DFT results

Formula	Symmetry	Method	Remark	Result
InAu2Bi	Pmmn, #59	PBEsol	-	density of electronic states g(E) within roughly 0.4 eV on either side of the Fermi level 0.384 states/eV per atom
V5Se2S2	C2/m, #12	PET-OMat-S (machine-learned potential)	without LO-TO splitting	maximum zone-center phonon frequency (no LO-TO splitting) 380 1/cm